Crystal  Space group  Case  Functional  Remark  Result
GB diffusion of Be in the Σ5 (310)[001] symmetric tilt GB of fcc Rh  -  -  RPBE  the same calculation in r2SCAN missed its lab check  energy of the substitutional Be above the most stable state of Be there 0.46 eV; energy of the pair of substitutional Be and a vacancy on Rh sites above the most stable state of Be there 1.61 eV; energy of the Be interstitial or interstitialcy above the most stable state of Be there 0.00 eV
α-Ga2O3 (R-3c) doped with Ce on 3.12% of the Ga sites (1.3×10²¹ cm⁻³)  -  periodic array of neutral dopants, at the undoped r2SCAN lattice, no spin-orbit coupling  TASK on r2SCAN geometries  not checked against measurements; dopant states pin the Fermi level, so the carrier count is an estimate  Fermi level above the conduction band edge 0.332 eV
Ga-site-doped GaSb (F-43m) with 5.5×10²⁰ Hg atoms per cm³ (3.12% of that sublattice)  -  periodic array of neutral dopants, at the undoped r2SCAN+rVV10 lattice, no spin-orbit coupling  LAK on r2SCAN geometries  not checked against measurements  Fermi level below the valence band edge (undoped host with as many holes in jellium) 0.254 eV
Cl_i in a-In-Ga-Zn-O (In:Ga:Zn = 2:1:2)  -  at a site where it rests at charge -1 as a chloride ion, with Cl bonded to Zn at 2.36 Å, Zn at 2.46 Å, In at 2.64 Å, Fermi level at the conduction band minimum, against ½Cl2  DD-PBE0  a learned potential made the glass; not checked against measurements; one site in one model  formation energy (charge -1) -0.63 eV
entrance-channel complex of the protolysis RuCl4(g) + HN(CH3)2(g) → Ru(N(CH3)2)Cl3(g) + HCl(g)  -  singlet  ωB97X-D3(BJ)  spin-contaminated  Ru-Cl distance (bond that the reaction breaks) 2.19 Å; Ru-Cl Mayer bond order (bond that the reaction breaks) 1.05; H-N distance (bond that the reaction breaks) 1.02 Å; H-N Mayer bond order (bond that the reaction breaks) 0.94; Ru-N distance (bond that the reaction forms) 2.19 Å; Ru-N Mayer bond order (bond that the reaction forms) 0.45
wurtzite AlN  -  Co(Al), charge 0, spin 2, about Cs symmetry  DD-PBE0 on HSE06 geometries  -  net spin on all the Al atoms 0.10 electrons; net spin on all the Co atoms 3.02 electrons; net spin on all the N atoms 0.87 electrons
O dangling bond (backed by one Si) with added H near the interface of SiO2 on Si(110) (model 2)  -  3.6 Å into the amorphous SiO2 from interface 2  HSE06  one site in one model; a lower structure may be missing; this method missed its lab check  passivation reaction energy (negative if exothermic) exchanging atoms with H2 molecules (Fermi level at mid-gap of Si) -2.34 eV
freestanding anatase-phase (I41/amd) TiO2 nanosheet with (101) faces and 6 cation layers  -  2×1 cell, bare, doped with 1 N for O and 1 F for O per 39 Å² cell, dopants in the second cation layer  r2SCAN+rVV10  not checked against measurements  mean number of cations bound to N 3; mean bond length of N 1.900 Å; mean Bader charge of N -1.35 e; mean number of cations bound to F 3; mean bond length of F 2.150 Å; mean Bader charge of F -0.79 e
amorphous InGaZnO_x (In/Ga/Zn molar ratio 3/1/2)  -  O atom (bonded to 3 In and 1 Zn; 3.84 Å from the defect) at an O vacancy with one H 3.6 Å away (charge -1; as H on metal; the missing O was bonded to 3 In and 1 Ga; the metals nearest to the vacant site are Zn at 1.5 Å, Ga at 1.6 Å, In at 2.5 Å, Zn at 2.8 Å and Zn at 3.5 Å)  HSE06 on r2SCAN geometries  such values missed their lab check; a learned potential made the glass; it may ionize in a larger cell; metals trap two of the electrons, and in HSE06 such forms are almost never as stable as charge +1  quadrupole coupling C_Q of ¹⁷O 2.34 MHz
rutile SnO2  P42/mnm  Cr(Sn), charge 0, spin 1, about D2h symmetry, nucleus: Cr with 6 O at 1.93 to 1.96 Å, part of the defect and with the most spin  DD-PBE0 on HSE06 geometries  transition-metal guests' couplings missed their lab check; the orbital term is left out, and may be large  isotropic ⁵³Cr hyperfine coupling a 29.4 MHz; axial ⁵³Cr hyperfine coupling b (A∥ = a + 2b) -9.52 MHz
CdF2(111) surface  -  reaction Cd(OCH3)* + F* + CH3OH(g) → Cd(OCH3)2* + HF(g) at a top Cd atom (originally bonded to 7 F), 1.50 nm² cell  ωB97M-V//r2SCAN+rVV10  not checked against measurements; a state may be metastable  reaction energy of the ligand's uptake 0.33 eV
α-cristobalite SiO2(101) surface with 4.9 single silanol groups per nm²  -  F atom (in F4W; bonded to W; accepting an H bond from O; one of 2 alike) of the adsorbed product of the step O-H* + O-WF5* → (O)2WF4* + HF (earlier: WF6 binds at O-H and loses F as HF), coverage 0.61 per nm²  r2SCAN on r2SCAN+rVV10 geometries  the product may have lower forms  Bader charge of F (ground state) -0.63 e